{"compound": "slab model of the orthorhombic Pbcn ZrO2 (010) surface (free-standing, 6 cation layers)", "system": "1 adsorbed H2O per face per 26 Å² surface unit cell, indices based on a 5.0 × 5.6 × 5.2 Å unit cell", "method": "HSE06 on r2SCAN+rVV10 geometries", "remark": "not checked against measurements; the Pbcn crystal isn't quite a minimum; the bare film is only metastable; it may have no barrier to the lower form; sensitive to the arrangement of H; only metastable", "ΔIP vs. bare film (bulk VBM reference, mean of both surfaces) [eV]": 2.54}
{"compound": "substrate-free HfO2 film with a thickness of 8 cation layers, cut parallel to the (011) plane of the polar Pca21 crystal", "system": "[001] polar axis, nitrogen replacing surface oxygen, 1 × (2 N for 3 O) per face per 37 Å²", "method": "r2SCAN+rVV10", "remark": "not checked against measurements; the bare film is only metastable", "ΔIP vs. bare film (bulk VBM reference, mean of both surfaces) [eV]": 0.49}
{"compound": "vacuum-separated Hf0.5Zr0.5O2 (110) slab containing 6 cation planes and constructed from the tetragonal structure (space group P42/nmc)", "system": "orientation given in the axes of a 3.6 × 3.6 × 5.2 Å cell, Hf planes alternating with Zr planes, 3 H2O per surface, in-plane cell area 26 Å²", "method": "r2SCAN+rVV10", "remark": "not checked against measurements; the bare film is only metastable; some molecules are loosely bound and turn easily; sensitive to the arrangement of H", "ΔIP vs. bare film (bulk VBM reference, mean of both surfaces) [eV]": -1.96}